crystal  symmetry  theory  result
ordered In0.2Ga0.8Sb  R3m, no. 160  r2SCAN+rVV10  ab-plane hole mass 0.26 m₀; hole effective mass along c 1.6 m₀
C5H3AgBrNO3S  C2/c, no. 15  r2SCAN+rVV10  b-axis hole effective mass 5.8 m₀; hole eff. mass (11° from [10−1]) 41 m₀